- H atom transfer from adsorbed RuH(PF3)3 to the Al-terminated RuAl(100) surface, leaving Ru(PF3)3*: optB88-vdW//rev-vdW-DF2 (remark: the same calculation in rev-vdW-DF2 missed its lab check) activation barrier from the adsorbed reactant 0.67 eV
- reaction Ti(CH3)2Cp2* → Ti(CH3)Cp2* + CH3* on Si-terminated C54-TiSi2(111) precovered with 8.8 Si per nm², 1.82 nm² cell: RPBE//rev-vdW-DF2 (remark: a pose with a barely broken bond is lower; an adsorbed state may be short-lived; the search may have missed a lower arrangement of the layer; the reactant is unbound in this method, so this means little) activation barrier from the adsorbed reactant 0.06 eV
- dissociation of Al(CH3CH(CH2)CH3)(Me-amd)* into Al(Me-amd)* and CH3CH(CH2)CH3* on Al/Rh-terminated RhAl(110), Me-amd: N,N'-dimethylacetamidinate: rev-vdW-DF2 (remark: this method missed its lab check) activation barrier from the adsorbed reactant 0.59 eV
- SiF2* dissociation to SiF* + F* on Si-terminated PtSi(011) (cell axes ordered b < a < c): RPBE//rev-vdW-DF2 activation barrier from the adsorbed reactant 0.85 eV, energy of the transition state relative to the gas-phase reactant -0.60 eV
- the reaction Nb(CH3O)2* → Nb(CH3O)* + CH3O* on Si-terminated NbSi2(10-12): r²SCAN+rVV10//rev-vdW-DF2 (remark: the same calculation in rev-vdW-DF2 missed its lab check; the saddle has no imaginary mode on a rigid slab) activation barrier from the adsorbed reactant 0.13 eV
- P2* → 2 P* on Ru(10-15): RPBE//rev-vdW-DF2 (remark: the saddle has no imaginary mode on a rigid slab; the top lies below the separated reactants or products) activation barrier from the adsorbed reactant -0.01 eV
- the reaction Ti(CH3)* → Ti(CH2)* + H* on Al-terminated Al3Ti(110): RPBE//rev-vdW-DF2 (remark: the barrier may be too low, as DFT didn't follow the whole path) activation barrier from the adsorbed reactant 0.86 eV
- reaction Rh(CH3C(O)CHC(CH2)O)(acac)2* → Rh(acac)2* + CH3C(O)CHC(CH2)O* on Rh(111) precovered with 15.9 Si per nm², 1.57 nm² cell, acac: acetylacetonate: rev-vdW-DF2 (remark: this method missed its lab check on clean surfaces' barriers; the saddle has no imaginary mode on a rigid slab; the saddle is mainly another motion than the bond's breaking) activation barrier from the adsorbed reactant 0.07 eV, reverse activation barrier from the separately adsorbed products 2.11 eV
- (CH3)3CN(ads) → CH3C(CH3)CH3(ads) + N(ads) on Si-terminated tetragonal WSi2(112): r²SCAN+rVV10//rev-vdW-DF2 (remark: the same calculation in rev-vdW-DF2 missed its lab check; the saddle is mainly another motion than the bond's breaking) activation barrier from the adsorbed reactant 1.48 eV
- the reaction Al(CH3O)I* → AlI* + CH3O* on Al-terminated Al3Ta(110): rev-vdW-DF2 (remark: this method missed its lab check; the saddle has no imaginary mode on a rigid slab) activation barrier from the adsorbed reactant 0.72 eV
- reaction Ta((CH3)3CN)(N(CH3)2)(NH)* → Ta((CH3)3CN)(HN(CH3)2)N* on N-terminated ε-TaN(10-11): optB88-vdW//rev-vdW-DF2 (remark: the same calculation in rev-vdW-DF2 missed its lab check) activation barrier from the adsorbed reactant 1.62 eV
- reaction Mo(N(CH3)2)2(NH)* → Mo(N(CH3)2)(NH)* + N(CH3)2* on Mo/N-terminated β-Mo2N(001): r²SCAN+rVV10//rev-vdW-DF2 (remark: the same calculation in rev-vdW-DF2 missed its lab check; only an estimate, as no saddle converged) activation barrier from the adsorbed reactant 0.58 eV